Task: estimate the r²SCAN result for Cu2ZnSe2 (P-4m2).
Answer: D_calc 6.18 g/cm³, decomposition energy ΔE_d (compound minus competing phases) 146 meV/atom and cohesive energy per atom 3.15 eV per atom

Q: What does PBEsol give for Ta2HgC (P-3m1)?
A: The D_calc is 15.65 g/cm³, the decomposition energy ΔE_d (compound minus competing phases) is 52 meV/atom and the density of states at the Fermi level is 0.39 per eV per atom.

Q: What does r2SCAN+U give for La15Cu16O45(BO3) (Cm)?
A: The D_calc is 6.96 g/cm³ and the decomposition energy ΔE_d (compound minus competing phases) is 60 meV/atom.

Q: What does r²SCAN give for Zr4Al2C5 (P-3m1)?
A: The D_calc is 5.75 g/cm³, the decomposition energy ΔE_d (compound minus competing phases) is 64 meV/atom, the cohesive energy per atom is 6.93 eV per atom and the density of states at the Fermi level is 0.29 per eV per atom.

Q: What does r²SCAN give for RbSc4S6 (P21/m)?
A: The D_calc is 2.87 g/cm³, the cohesive energy per atom is 5.28 eV per atom and the density of states at the Fermi level is 0.286 per eV per atom.

Task: estimate the r2SCAN+rVV10 result for CdInO(OH)2F (Cm).
Answer: D_calc 5.28 g/cm³, decomposition energy ΔE_d (compound minus competing phases) 102 meV/atom and cohesive energy per atom 3.84 eV per atom

Task: estimate the r2SCANh result for SrZn15SeS15 (Pc).
Answer: D_calc 4.14 g/cm³

Task: estimate the r²SCAN result for PaGe (Fm-3m).
Answer: D_calc 10.14 g/cm³, decomposition energy ΔE_d (compound minus competing phases) 22 meV/atom, cohesive energy per atom 5.65 eV per atom and density of states at the Fermi level 1.41 per eV per atom